Calculated properties

HISS + transition-state theory with a kT/h prefactor gives a near-interface Si dangling bond backed by three O, SiO₂ on Si₀.₇₅Ge₀.₂₅(001) strained to Si (3.6 Å into the amorphous SiO2 from interface 2, total charge 0, reaction: Si• + H2 → Si-H + H) (remark: one path at one site in one model; the products have a lower arrangement; the same calculation in HSE06 missed its lab check) a zero-point-corrected log10 of the reverse reaction rate in s⁻¹ at 125 °C of 10.5 and a zero-point-corrected log10 of the reverse reaction rate in s⁻¹ at 400 °C of 11.7.
DFT (r2SCAN) gives an H atom (of a hydroxyl; nearest O at 0.973 and 2.35 Å; its O has Ga at 1.94 Å (which has 4 O), Zn at 2.19 Å (5 O), Zn at 2.31 Å (4 O)) at interstitial H (charge +1; as a hydroxyl; nearest metals Zn at 2.4 Å, Ga at 2.5 Å, In at 2.7 Å, Zn at 2.8 Å and Ga at 3.1 Å) in amorphous oxide with a metal composition of In:Ga:Zn = 2:1:1 (remark: such values missed their lab check, which had only other elements; a learned potential made the glass) a ²H quadrupole coupling constant C_Q of 0.277 MHz and an asymmetry η_Q of the quadrupole coupling tensor of 0.03.
DFT (r2SCAN) gives a single Y atom inserted into an amorphous SiCN:H network with 39 at.% H (q = +1, midgap Fermi level, mean over the most stable site in each supercell) (remark: not checked against measurements; the glass is a bond-switching model) a solution energy relative to bulk Y of -0.92 eV and an E_sol vs. isolated Y atom of -5.03 eV.
harmonic transition-state theory on optB88-vdW//rev-vdW-DF2 gives the reaction RuCl* → Ru* + Cl* on Ru(0001) (remark: the same calculation in rev-vdW-DF2 missed its lab check on barriers) a decadic logarithm of the forward rate coefficient in s⁻¹ at 200 °C of 7.3, a decadic logarithm of the forward rate coefficient in s⁻¹ at 300 °C of 8.1, a decadic logarithm of the forward rate coefficient in s⁻¹ at 400 °C of 8.8 and a log10 of the backward rate constant in site⁻¹ s⁻¹ at 300 °C and unit coverages of 8.1.
r2SCAN ΔSCF on HSE06 geometries gives an O atom (bonded to 3 In at 2.07 to 2.18 Å; 2.2 Å from the defect's centre; 4.3 Å into the amorphous InGaZnO4 from the interface) at an O vacancy (charge +2; 5.2 Å into the amorphous InGaZnO4 from the interface) in a stack of a-HfO₂ on a-InGaZnO₄ (remark: atoms' shifts narrowly missed their lab check; one small model of the interface; includes a wider rearrangement of the stack; atoms move off their sites) an O 1s chemical shift from the average binding energy in the bulk-like region of the amorphous InGaZnO₄ in the absence of the defect of -0.24 eV.
transition-state theory on optB88-vdW//r2SCAN+rVV10 predicts that ethanol adsorbed on Cu2O(100) with 5.6 bridging OH per nm² (a model of copper's native oxide) (1.43 nm² cell, gas at 10 Pa) (remark: not checked against measurements) has a log₁₀ of the equilibrium fractional surface coverage of the undissociated molecule at 250 °C, reactions excluded of -5.7.
HSE06 on r2SCAN geometries predicts that cleavage along the (110) plane of BaF₂ (Fm-3m, No. 225) (fluorite-type structure, with a stepped cut in a cell of 4.38 × 12.39 Å) (remark: not checked against measurements) has a relaxed cleavage energy (sum over both faces, most stable structure found in r2SCAN) of 0.788 J/m^2.
HSE06 on r2SCAN geometries predicts that a Ga atom (bonded to 4 O; 3.56 Å from the defect) at interstitial H (charge -1; as H on metal; nearest metals Zn at 1.7 Å, In at 1.9 Å, Zn at 2.5 Å, In at 2.9 Å and Zn at 3.2 Å) in amorphous In-Ga-Zn oxide (In:Ga:Zn = 1:1:4) (remark: such values missed their lab check; a learned potential made the glass; usually not the lowest form at this charge) has a nuclear quadrupole coupling constant C_Q of ⁷¹Ga of 12.4 MHz.
rev-vdW-DF2 gives RhH(PF₃)* → RhH* + PF₃* on Si-terminated RhSi(011) (MnP type, lattice parameters b < a < c) (remark: this method puts whole depositions too far uphill) an energy change of the surface reaction, each species adsorbed on its own of 0.69 eV.
B3LYP-D4/C-PCM predicts that the first transition state in the aqueous oxidation of the Si-Si bond of Si(OH)3-SiH3 (a cluster model of silicon) by H2O2 with H3O⁺ (3 further explicit waters, etchant at 1 mol/L, its parts already together, multistep oxidation; at this point: Si-O forms and 2 H transfers) has a distance between the central Si and the leaving Si of 2.344 Å, an imaginary frequency (absolute value) of 448 1/cm, a forming Si–O bond distance of 1.933 Å and a forming bond–leaving group bond angle of 91 degrees.
CCSD(T)//ωB97X-D3(BJ) predicts that the gas-phase dissociative ionization e⁻ + GaBr2I → GaBr2⁺ + I + 2 e⁻ (remark: not checked against measurements) has a reaction threshold energy from thermochemistry at 0 K of 10.64 eV.
DFT (r2SCAN) predicts that a 180° wall with an (010) wall plane in the polar o-phase (Pca2_1) of ZrO₂ (with the tetragonal pattern reversed and the polar layers in register, which is locally Pbca, strained across the polar axis by 0% along a and -3% along b) (remark: not checked against measurements; a lower form on the path isn't counted) has a wall energy of -51.3 mJ/m² and an E_b for moving the whole wall by one step via oxygen crossing the cation plane of 138.0 mJ/m².